- PbSc3N2 (P63/mmc): r2SCAN density 6.67 g/cm³, energy above competing phases 1 meV/atom, cohesive energy 5.71 eV/atom, states at Fermi level 0.22 per eV per atom
- Y5BSe4 (#87): r2SCAN density 5.50 g/cm³, energy above competing phases 15 meV/atom, cohesive energy 5.47 eV/atom, states at Fermi level 0.30 per eV per atom
- ZnScGaO4 (#91): r2SCAN density 5.23 g/cm³, energy above competing phases 43 meV/atom, cohesive energy 5.39 eV/atom
- Na3Cu2FeO6 (#12): r2SCAN+U density 4.46 g/cm³, energy above competing phases 55 meV/atom
- Hf3ZrN2 (#6): r2SCAN density 11.68 g/cm³, energy above competing phases 5 meV/atom, cohesive energy 7.09 eV/atom, states at Fermi level 0.40 per eV per atom
- La5Si3O13 (#176): r2SCAN density 5.47 g/cm³, energy above competing phases 49 meV/atom, cohesive energy 6.86 eV/atom
- Ni2(TeO3)Cl2 (P21/m): r2SCAN+U+rVV10 density 4.69 g/cm³, energy above competing phases 18 meV/atom
- Tm5Y11O24 (#1): r2SCAN density 6.26 g/cm³, energy above competing phases 3 meV/atom
- SiTe (#36): r2SCAN+rVV10 density 4.51 g/cm³, energy above competing phases 58 meV/atom, cohesive energy 3.68 eV/atom
- CdTeI (#12): r2SCAN density 5.21 g/cm³, energy above competing phases 20 meV/atom, cohesive energy 2.06 eV/atom
- HfTa2 (#194): r2SCAN density 15.19 g/cm³, energy above competing phases 70 meV/atom, cohesive energy 7.36 eV/atom, states at Fermi level 1.66 per eV per atom
- ilmenite-type MgSnO3: r2SCAN density 5.62 g/cm³, cohesive energy 5.01 eV/atom
- ThNCl (#129): r2SCAN density 7.98 g/cm³, energy above competing phases -318 meV/atom, cohesive energy 6.45 eV/atom
- Rb2K12Se7 (R-3): r2SCAN density 2.44 g/cm³, energy above competing phases 6 meV/atom, cohesive energy 2.69 eV/atom
- Zn3Sb2 (#12): r2SCAN density 5.76 g/cm³, energy above competing phases 4 meV/atom, cohesive energy 1.96 eV/atom, states at Fermi level 0.01 per eV per atom; vs lab value: Zn3Sb2 (phase not stated): density 6.327 g/cm³ (specific gravity)
- BaCaMg (#139): r2SCAN density 2.46 g/cm³, cohesive energy 1.94 eV/atom, states at Fermi level 0.94 per eV per atom